r2SCAN+DMFT at 600 K, paramagnetic gives orthorhombic CaMoO3 (double counting: following, kelvin: 600) an E_g (DMFT, paramagnetic) of 0.0 eV.

PBEsol+DMFT at 600 K with a fixed double counting, paramagnetic gives La12Co5In (Immm) an E_g (DMFT, paramagnetic) of 0.0 eV, a DMFT mass enhancement 1/Z of 1.25, a γ_DMFT per f.u. of 45.7 mJ/(mol K²), an equal-time local moment from DMFT of 1.551 μB and a DMFT persistent local moment of 0.49 μB.

r2SCAN+DMFT at 600 K with a fixed double counting, paramagnetic predicts that VCo (Pm-3m) has an E_g (DMFT, paramagnetic) of 0.0 eV and a DMFT persistent local moment of 0.67 μB.

PBEsol+DMFT at 600 K with a fixed double counting, paramagnetic predicts that Mn5Ga3 (Cmmm) has an E_g (DMFT, paramagnetic) of 0.0 eV, a largest instantaneous local magnetic moment along one axis from DMFT of 3.47 μB and a largest PM-state long-lived site magnetic moment along one axis calculated with DMFT of 3.23 μB.

PBEsol+DMFT at 600 K with a fixed double counting, paramagnetic gives Ta6Mo5Mn (Immm) an E_g (DMFT, paramagnetic) of 0.0 eV, a DMFT mass enhancement 1/Z of 1.19, a γ_DMFT per f.u. of 20.1 mJ/(mol K²), an equal-time local moment from DMFT of 2.169 μB and a DMFT persistent local moment of 0.65 μB.

r2SCAN+DMFT at 600 K with a fixed double counting, paramagnetic predicts that V6AlGe (Pm-3) has an E_g (DMFT, paramagnetic) of 0.0 eV, a DMFT mass enhancement 1/Z of 1.28, a γ_DMFT per f.u. of 53.4 mJ/(mol K²), a largest instantaneous local magnetic moment along one axis from DMFT of 1.86 μB and a largest PM-state long-lived site magnetic moment along one axis calculated with DMFT of 0.30 μB.

r2SCAN+DMFT at 600 K with a fixed double counting, paramagnetic predicts that Pr2CoC (Cmcm) (double counting: fixed, bands: r2scan, kelvin: 600) (remark: 4f levels left out; 4f moments left out) has an E_g (DMFT, paramagnetic) of 0.0 eV, a DMFT persistent local moment of 0.48 μB and an equal-time local moment from DMFT of 1.467 μB.

PBEsol+DMFT at 600 K with a fixed double counting, paramagnetic predicts that Cu2Cr3SbS8 (R-3m) has an E_g (DMFT, paramagnetic) of 0.0 eV, a largest instantaneous local magnetic moment along one axis from DMFT of 3.33 μB and a DMFT persistent local moment of 3.10 μB.

r2SCAN+DMFT at 600 K with a fixed double counting, paramagnetic predicts that ZrNbCu (P4/nmm) has an E_g (DMFT, paramagnetic) of 0.0 eV, a DMFT mass enhancement 1/Z of 1.03, a γ_DMFT per f.u. of 6.1 mJ/(mol K²), an equal-time local moment from DMFT of 1.72 μB and a DMFT persistent local moment of 0.10 μB.

r2SCAN+DMFT at 600 K with a fixed double counting, paramagnetic predicts that Fe3CoAl4 (P4/mmm) has an E_g (DMFT, paramagnetic) of 0.0 eV, a largest instantaneous local magnetic moment along one axis from DMFT of 1.88 μB and a largest PM-state long-lived site magnetic moment along one axis calculated with DMFT of 1.10 μB.

PBEsol+DMFT at 600 K with a fixed double counting, paramagnetic predicts that Hf2Ni3Ga5 (Cmc21) has an E_g (DMFT, paramagnetic) of 0.0 eV, a DMFT mass enhancement 1/Z of 1.09, a γ_DMFT per f.u. of 9.0 mJ/(mol K²), a largest instantaneous local magnetic moment along one axis from DMFT of 1.02 μB and a largest PM-state long-lived site magnetic moment along one axis calculated with DMFT of 0.03 μB.

PBEsol+DMFT at 600 K with a fixed double counting, paramagnetic predicts that Ti2MoGe2 (P4/mbm) has an E_g (DMFT, paramagnetic) of 0.0 eV, a DMFT mass enhancement 1/Z of 1.15, a γ_DMFT per f.u. of 4.7 mJ/(mol K²), an equal-time local moment from DMFT of 1.76 μB and a DMFT persistent local moment of 0.09 μB.

r2SCAN+DMFT at 600 K with a fixed double counting, paramagnetic predicts that Ti3Cu2O (P4132) has an E_g (DMFT, paramagnetic) of 0.0 eV, a DMFT mass enhancement 1/Z of 1.26, a γ_DMFT per f.u. of 15.5 mJ/(mol K²), an equal-time local moment from DMFT of 1.61 μB and a DMFT persistent local moment of 0.25 μB.

r2SCAN+DMFT at 600 K with a fixed double counting, paramagnetic predicts that KMn3S6 (P-3m1) has an E_g (DMFT, paramagnetic) of 0.0 eV and a largest instantaneous local magnetic moment along one axis from DMFT of 3.15 μB.

PBEsol+DMFT at 600 K with a fixed double counting, paramagnetic predicts that Ti8C5 (R-3m) has an E_g (DMFT, paramagnetic) of 0.0 eV, a DMFT mass enhancement 1/Z of 1.10, a γ_DMFT per f.u. of 6.9 mJ/(mol K²), a largest instantaneous local magnetic moment along one axis from DMFT of 1.56 μB and a largest PM-state long-lived site magnetic moment along one axis calculated with DMFT of 0.10 μB.

In the lab, MnAl3 (phase not stated) shows a band gap of 0 eV (metallic, no gap). PBEsol+DMFT at 600 K with a fixed double counting, paramagnetic gives MnAl3 (I4/mmm) an E_g (DMFT, paramagnetic) of 0.0 eV, a largest instantaneous local magnetic moment along one axis from DMFT of 2.50 μB and a largest PM-state long-lived site magnetic moment along one axis calculated with DMFT of 1.84 μB.

r2SCAN+DMFT at 600 K with a fixed double counting, paramagnetic predicts that MnCo4Pb6 (Cm) (double counting: fixed, kelvin: 600) has an E_g (DMFT, paramagnetic) of 0.0 eV, a largest PM-state long-lived site magnetic moment along one axis calculated with DMFT of 4.02 μB and a largest instantaneous local magnetic moment along one axis from DMFT of 4.09 μB.

r2SCAN+DMFT at 600 K with a fixed double counting, paramagnetic predicts that Mn5B6 (Cmmm) has an E_g (DMFT, paramagnetic) of 0.0 eV and a largest PM-state long-lived site magnetic moment along one axis calculated with DMFT of 1.33 μB.

r2SCAN+DMFT at 600 K with a fixed double counting, paramagnetic predicts that La12Co6Cu (Im-3) has an E_g (DMFT, paramagnetic) of 0.0 eV, a DMFT mass enhancement 1/Z of 1.12, a γ_DMFT per f.u. of 53.8 mJ/(mol K²), a largest instantaneous local magnetic moment along one axis from DMFT of 1.41 μB and a largest PM-state long-lived site magnetic moment along one axis calculated with DMFT of 0.12 μB.

r2SCAN+DMFT at 600 K with a fixed double counting, paramagnetic predicts that Mn2ZnGa (I4/mmm) has an E_g (DMFT, paramagnetic) of 0.0 eV, a largest instantaneous local magnetic moment along one axis from DMFT of 3.23 μB and a largest PM-state long-lived site magnetic moment along one axis calculated with DMFT of 2.94 μB.

PBEsol+DMFT at 600 K with a fixed double counting, paramagnetic predicts that L12 FeNi3 has an E_g (DMFT, paramagnetic) of 0.0 eV, a largest instantaneous local magnetic moment along one axis from DMFT of 2.78 μB and a largest PM-state long-lived site magnetic moment along one axis calculated with DMFT of 2.56 μB.

PBEsol+DMFT at 600 K with a fixed double counting, paramagnetic gives Co5B16 (Pmma) an E_g (DMFT, paramagnetic) of 0.0 eV, a DMFT mass enhancement 1/Z of 1.18, a γ_DMFT per f.u. of 11.9 mJ/(mol K²), a largest instantaneous local magnetic moment along one axis from DMFT of 1.42 μB and a largest PM-state long-lived site magnetic moment along one axis calculated with DMFT of 0.09 μB.

r2SCAN+DMFT at 600 K with a fixed double counting, paramagnetic predicts that Mn5Al (Cmmm) has an E_g (DMFT, paramagnetic) of 0.0 eV and a largest instantaneous local magnetic moment along one axis from DMFT of 3.08 μB.

PBEsol+DMFT at 600 K with a fixed double counting, paramagnetic predicts that ZrRh3Ge2 (P63/mmc) has an E_g (DMFT, paramagnetic) of 0.0 eV, a DMFT mass enhancement 1/Z of 1.05, a γ_DMFT per f.u. of 4.4 mJ/(mol K²), an equal-time local moment from DMFT of 1.21 μB and a DMFT persistent local moment of 0.06 μB.

PBEsol+DMFT at 600 K with a fixed double counting, paramagnetic predicts that Sc6Ni2Pd (Immm) has an E_g (DMFT, paramagnetic) of 0.0 eV, a DMFT mass enhancement 1/Z of 1.02, a γ_DMFT per f.u. of 19.6 mJ/(mol K²), a largest instantaneous local magnetic moment along one axis from DMFT of 1.00 μB and a largest PM-state long-lived site magnetic moment along one axis calculated with DMFT of 0.04 μB.

PBEsol+DMFT at 600 K with a fixed double counting, paramagnetic predicts that Er2Os3Ir (P63/mmc) (remark: 4f levels left out; 4f moments left out) has an E_g (DMFT, paramagnetic) of 0.0 eV, a DMFT mass enhancement 1/Z of 1.11, a γ_DMFT per f.u. of 13.6 mJ/(mol K²), an equal-time local moment from DMFT of 1.581 μB and a DMFT persistent local moment of 0.12 μB.

PBEsol+DMFT at 600 K with a fixed double counting, paramagnetic gives Ti6GaC4 (Cmcm) an E_g (DMFT, paramagnetic) of 0.0 eV, a DMFT mass enhancement 1/Z of 1.14, a γ_DMFT per f.u. of 14.6 mJ/(mol K²), a largest instantaneous local magnetic moment along one axis from DMFT of 1.58 μB and a largest PM-state long-lived site magnetic moment along one axis calculated with DMFT of 0.18 μB.

PBEsol+DMFT at 600 K with a fixed double counting, paramagnetic predicts that VTcGa (I4mm) has an E_g (DMFT, paramagnetic) of 0.0 eV, a DMFT mass enhancement 1/Z of 1.33, a γ_DMFT per f.u. of 11.1 mJ/(mol K²), a largest instantaneous local magnetic moment along one axis from DMFT of 1.87 μB and a largest PM-state long-lived site magnetic moment along one axis calculated with DMFT of 0.38 μB.

PBEsol+DMFT at 600 K with a fixed double counting, paramagnetic gives Fe3Se8 (R-3) an E_g (DMFT, paramagnetic) of 0.0 eV, a DMFT mass enhancement 1/Z of 2.06, a γ_DMFT per f.u. of 49.2 mJ/(mol K²), a largest instantaneous local magnetic moment along one axis from DMFT of 1.73 μB and a largest PM-state long-lived site magnetic moment along one axis calculated with DMFT of 0.76 μB.

PBEsol+DMFT at 600 K with a fixed double counting, paramagnetic gives Mn2Ni (Pnma) an E_g (DMFT, paramagnetic) of 0.0 eV, a largest instantaneous local magnetic moment along one axis from DMFT of 3.68 μB and a DMFT persistent local moment of 3.52 μB.

PBEsol+DMFT at 600 K with U = 2 eV, J = 0.7 eV and a fixed double counting, paramagnetic predicts that Zr6Pd7Al16 (Fm-3m) (u: 2.0, j: 0.7, double counting: fixed, bands: pbesol, kelvin: 600) has an E_g (DMFT, paramagnetic) of 0.0 eV, a DMFT mass enhancement 1/Z of 1.00, a γ_DMFT per f.u. of 21.6 mJ/(mol K²), a largest PM-state long-lived site magnetic moment along one axis calculated with DMFT of 0.00 μB and a largest instantaneous local magnetic moment along one axis from DMFT of 0.786 μB.

r2SCAN+DMFT at 600 K with a fixed double counting, paramagnetic gives VMo3 (Fm-3m) an E_g (DMFT, paramagnetic) of 0.0 eV, a DMFT mass enhancement 1/Z of 1.10, a γ_DMFT per f.u. of 5.2 mJ/(mol K²), an equal-time local moment from DMFT of 1.781 μB and a DMFT persistent local moment of 0.07 μB.